DFT results

Au1 Hf1 In1 (No. 216) by DFT-PBEsol (remark: without LO-TO splitting) -> highest zone-center phonon 163 cm-1
W2V2Si3Ge (Pm) by PET-OMAD-S (machine-learned potential) -> bulk modulus 192 GPa
spinel zinc gallium oxide (No. 227), ε = -1.5% along [111], all other strain components zero by DFT (r2SCAN) -> mean distance to the nearest neighbour 1.963 Å, shortest distance from Ga to its first shell of neighbours 1.979 Å, longest distance from Ga to its first shell of neighbours 1.986 Å
zinc monoselenide, biaxially strained by -1% in the (110) plane by revPBE0 -> calculated band gap 3.19 eV [expt.: unstrained ZnSe (sphalerite, F-43m): band gap 2.58 eV (at Γ)]
La2 Mg2 Pd1 (No. 139) by HSEsol (remark: doubtful) -> density of states within about 0.2 eV of the Fermi level 0.676 states/eV per atom
SrCu2 (P6/mmm) by hybrid DFT (HSE06) -> bulk modulus 41 GPa
La1 Ru1 Sc1 (No. 129) by hybrid DFT (HSE06) -> density of states within about 0.2 eV of the Fermi level 0.560 states/eV per atom
Cs4IrO4 (C2/m) by DFT-PBEsol -> lowest optical phonon at the zone centre (negative if imaginary) 55.96 cm⁻¹
Cl3 K2 Tl1 (No. 71) by r2SCAN+SOC -> volume 31.8 Å³/atom
Ag1 O8 Se2 Tl1 (No. 12) by DFT (r2SCAN) (remark: without LO-TO splitting) -> highest zone-center phonon 937 cm-1
Cu1 Ir5 (No. 123) by DFT (r2SCAN) -> resistivity from phonons at 300 K (in the basal plane) 7.861 μΩ cm, resistivity from phonons at 300 K (along c) 10.77 μΩ cm, electron-phonon coupling constant λ 0.385, electrons' mean free path at 300 K 6.976 nm
ordered RaZr0.5Ti0.5O3 (No. 225) by DFT (r2SCAN) -> volume 14.2 Å³/atom
Al1 Mg6 Si1 (No. 123) by DFT-PBEsol -> shear modulus (Hill average) 26.67 GPa, Young's modulus (Hill average) 67.84 GPa, elastic constant C11 79.44 GPa, elastic constant C12 37.56 GPa, elastic constant C13 29.59 GPa, elastic constant C33 93.26 GPa
ordered ZnS0.8Te0.2 (No. 82) by DFT-PBEsol -> static dielectric constant 9.8
Ge1 Ir1 Pd3 Si3 (No. 146) by PET-OMat-S (machine-learned potential) (remark: without LO-TO splitting) -> highest zone-center phonon 261 cm-1
Ru3Si (P4/mmm) by LDA (VWN) -> density of states within about 0.2 eV of the Fermi level 0.645 states/eV per atom, mean Fermi velocity 4.635 10⁵ m/s
Y2ZrP3 (I4/mmm) by TPSS (remark: doubtful: it includes the strain energy of another functional's geometry) -> formation energy -1.62 eV/atom
Ga1 Pt1 V1 (No. 216) by vdW-DF3-opt1 -> shear modulus (Hill average) 55.89 GPa, Young's modulus (Hill average) 151.3 GPa, elastic constant C11 220.6 GPa, elastic constant C12 147.2 GPa, elastic constant C44 74.10 GPa
As2 Ba3 Br3 P1 Sr3 (No. 8), biaxially strained by +1.2% in the (010) plane by DFT-PBEsol -> energy relative to the unstrained cell 1.663 meV/atom, mean in-plane stress, positive in tension 0.640 GPa
As1 Li1 Na1 Rb1 (No. 160) by hybrid DFT (HSE06) -> lattice constant a 4.746 Å, lattice constant c 18.75 Å, density 2.592 g/cm³, mean distance to the nearest neighbour 2.941 Å
Al2 Se4 Te1 (No. 87), -2% [110] uniaxial strain by PET-OMAD-S (machine-learned potential) -> energy relative to the unstrained cell 1.254 meV/atom, uniaxial stress, positive in tension -0.820 GPa
Hf2 S2 Se4 Zr1 (No. 164) by hybrid DFT (HSE06) -> calculated band gap 0.96 eV
Se2 Te2 Ti1 W1 (No. 156) by rVV10 -> lowest optical phonon at the zone centre (negative if imaginary) 19.68 cm⁻¹
zinc metasilicate (No. 38), constrained to the ZnGeO3 lattice by CAM-B3LYP -> calculated band gap 7.71 eV